First-principles data

trigonal LaYO₃ (P3m1, No. 156), (112̄0) surface plane, 5.7 Å thick layer
functional: WC
electron affinity (EA): 0.6 eV

rocksalt HfC (Fm3̄m, No. 225), neutral C interstitial, 32-site supercell
functional: DFT-PBEsol
density of states within about 0.4 eV of the Fermi energy: 0.158 states/eV per atom

NbWS₄, atomically thin sheet
functional: DFT (LDA)
unit-cell parameter a: 3.209 Å
b-axis length: 5.573 Å
vertical distance between the top and bottom atoms: 3.106 Å

rhombohedral SnGeSSe (R3m, No. 160), (112̄0) surface plane, 8.0 Å thick layer
functional: DFT-r2SCAN
average distance from each atom to its closest neighbor: 2.550 Å
separation of the film's two opposite outermost atomic planes: 6.331 Å
shortest nearest-neighbor distance: 2.505 Å